Simulation summary

When the reaction Co(C5H5)* + H2 → CoH(C5H5)* + H* (with that H on an atom that held the fragment) on a-Al$_2$O$_3$/O-Co(C$_5$H$_5$)* with 7.2 OH nm⁻², formed via O-H* + CoCp2 → O-Co(C$_5$H$_5$)* + CpH (1.11 nm² cell, gas at 10 Pa) is calculated with transition-state theory on optB88-vdW//r2SCAN+rVV10 (remark: not checked against measurements; includes a rearrangement of the surface; one patch of a glass that a learned potential made; the precursor's own reaction is doubtful; the reference surface isn't in its lowest form; the slab has a lower form; with estimated vibrations), the log10 of the rate constant of the reaction from the adsorbed state in s⁻¹ (250 °C) is 8.8.
When the reaction [C6H6N]* + Ru(tmm)(CO)3 → [C6H6N]Ru(tmm)(CO)2* + CO (Ru(tmm)(CO)3 = tricarbonyl(trimethylenemethane)ruthenium) at a full inhibitor layer of aniline (bound by aniline → C6H6N* + H*; 3.6 per nm²) on clean CoSi$_2$(111) terminated by a Si-Co-Si trilayer (1.10 nm² cell, gas at 10 Pa) is calculated with transition-state theory on r2SCAN+rVV10 (remark: not checked against measurements; from a constrained structure, not a true saddle; with estimated vibrations), the log10 of the prefactor of the reaction from the adsorbed state in s⁻¹ (250 °C) is 10.7 and the log10 of the rate constant of the reaction from the adsorbed state in s⁻¹ (250 °C) is -40.9.
When bis(cyclopentadienyl)ruthenium adsorbed on α-cristobalite SiO2(101) with 4.9 single silanols per nm² (1.63 nm² cell) is calculated with transition-state theory on ωB97M-V//r2SCAN+rVV10 (remark: not checked against measurements), the Arrhenius activation energy of molecular desorption (250 °C) is 0.74 eV, the log10 of the rate constant of molecular desorption in s⁻¹ (150 °C) is 7.7, the log10 of the rate constant of molecular desorption in s⁻¹ (250 °C) is 9.4, the log10 of the rate constant of molecular desorption in s⁻¹ (350 °C) is 10.5 and the log10 of the rate constant of molecular desorption in s⁻¹ (450 °C) is 11.3.
We ran transition-state theory on optB88-vdW//r2SCAN+rVV10 on the reaction HfCp(NMe2)3 → Hf(C5H5)(NMe2)2* + NMe2* (HfCp(NMe2)3 = (cyclopentadienyl)tris(dimethylamido)hafnium) at a full inhibitor layer of butyltrihydroxysilane (bound by Si(nBu)(OH)3 → SiC4H11O3* + ½ H2; 5.4 per nm²), less one molecule per cell, on clean Cu(111) (1.48 nm² cell, gas at 10 Pa) (remark: not checked against measurements; a surface atom is drawn up, over an unknown barrier; from a constrained structure, not a true saddle; the final products' energy is unknown; the inhibitors move aside, over an unknown barrier; the reference layer relaxed to a lower form; with estimated vibrations) and found that its log10 of the net rate per site in s⁻¹, ignoring competing reactions (150 °C) is -43.5, its log10 of the net rate per site in s⁻¹, ignoring competing reactions (250 °C) is -36.2 and its log10 of the net rate per site in s⁻¹, ignoring competing reactions (350 °C) is -31.3.
When RuO4 adsorbed on a full inhibitor layer of benzenethiol (bound by PhSH → C6H5S* + ½ H2; 1.9 per nm²), less one molecule per cell, on clean Ru(0001) (1.57 nm² cell, gas at 10 Pa) is calculated with transition-state theory on rev-vdW-DF2//r2SCAN+rVV10 (remark: not checked against measurements; with estimated vibrations), the log10 of the equilibrium fractional coverage by the intact molecule, ignoring reactions (250 °C) is 0.0.
When HfI4 adsorbed on a full inhibitor layer of (dimethylamino)trimethylsilane (bound by SiMe3(NMe2) + H* → SiC3H9* + C2H7N; 2.5 per nm²) on amorphous HfO$_2$ surface bearing 6.7 OH groups per nm² (1.19 nm² cell) is calculated with transition-state theory on r2SCAN+rVV10 (remark: not checked against measurements; one patch of a glass that a learned potential made; with estimated vibrations), the Arrhenius activation energy of molecular desorption (250 °C) is 0.98 eV, the log10 of the rate constant of molecular desorption in s⁻¹ (150 °C) is 6.9, the log10 of the rate constant of molecular desorption in s⁻¹ (250 °C) is 9.1 and the log10 of the rate constant of molecular desorption in s⁻¹ (350 °C) is 10.6.
When the reaction Mo(PhEt)(PhEt·H)* + H2 → MoH(PhEt)* + PhEt·H2 on β-Si3N4(0001) with 6.0 OH and 6.0 NH per nm², carrying the product of O-H* + Mo(PhEt)2 → O-Mo(PhEt)(PhEt·H)* (1.50 nm² cell) is calculated with HSE06-D3(BJ)//r2SCAN+rVV10 (remark: not checked against measurements; the reference surface relaxed to a lower form; the slab has a lower form; the surface rearranged as it relaxed), the reaction energy (from the separated reactants to the adsorbed products) is 0.48 eV, the reaction energy (from the separated reactants to the separated products) is 0.79 eV and the desorption energy of the gaseous product is 0.30 eV.
We ran r2SCAN+rVV10 on the reaction Mo(PhEt)2 → C16H19Mo* + H* (by C-H scission; Mo(PhEt)2 = bis(ethylbenzene)molybdenum) on amorphous MoO$_3$ slab with a surface OH density of 4.1 per nm², modeling the native oxide on molybdenum (1.46 nm² cell) (remark: not checked against measurements; one patch of a glass that a learned potential made) and found that its reaction energy (from the separated reactants to the adsorbed products) is -1.03 eV.
We ran rev-vdW-DF2//r2SCAN+rVV10 on the reaction Hf(NMe2)4 → C8H23HfN4* + H* (by C-H scission; Hf(NMe2)4 = tetrakis(dimethylamido)hafnium) at a full inhibitor layer of pentanenitrile (bound by BuCN → C5H8N* + ½ H2; 2.7 per nm²), less one molecule per cell, on clean W(110) (1.48 nm² cell) (remark: not checked against measurements; an unconfirmed saddle) and found that its transition-state energy (relative to the separated reactants) is -0.34 eV and its shift of the transition-state energy by the inhibitor (inhibited less uninhibited surface, each at its best site) is 2.70 eV.
When the reaction Ru(tmm)(CO)3 → Ru(CO)3* + tmm* (Ru(tmm)(CO)3 = tricarbonyl(trimethylenemethane)ruthenium) on bare NiAl(110) (0.92 nm² cell) is calculated with r2SCAN+rVV10 (remark: this method missed its lab check on barriers; a higher saddle may lie on the way; the saddle covers only part of the step; the saddle may be that of another motion), the transition-state energy (relative to the separated reactants) is -0.98 eV.
We ran transition-state theory on optB88-vdW//r2SCAN+rVV10 on the reaction MoF6 → MoF5* + F* at a full inhibitor layer of aniline (bound by aniline → C6H6N* + ½ H2; 2.6 per nm²) on bare Mo(110) (1.54 nm² cell, gas at 10 Pa) (remark: not checked against measurements; each molecule is taken to wait as the bound ion; the adsorbed precursor is ionized, so this holds only at about one per cell; the inhibitors move aside, over an unknown barrier; with estimated vibrations) and found that its log10 of the rate constant of the reaction from the adsorbed state in s⁻¹ (400 °C) is 1.5.
When the reaction [C2H6N]* + Ru(cymene)(chd) → [C2H6N]Ru(cymene)* + chd (Ru(cymene)(chd) = (1,3-cyclohexadiene)(p-cymene)ruthenium) at a full inhibitor layer of bis(dimethylamino)dimethylsilane (bound by SiMe2(NMe2)2 → SiC4H12N* + C2H6N*; 1.1 per nm²) on clean TiN(100) surface (1.78 nm² cell, gas at 10 Pa) is calculated with transition-state theory on rev-vdW-DF2//r2SCAN+rVV10 (remark: not checked against measurements; a spectator ligand has slipped on or left its metal; from a constrained structure, not a true saddle; with estimated vibrations), the log10 of the net rate per site in s⁻¹, ignoring competing reactions (150 °C) is -29.0, the log10 of the net rate per site in s⁻¹, ignoring competing reactions (250 °C) is -24.0 and the log10 of the net rate per site in s⁻¹, ignoring competing reactions (350 °C) is -20.5.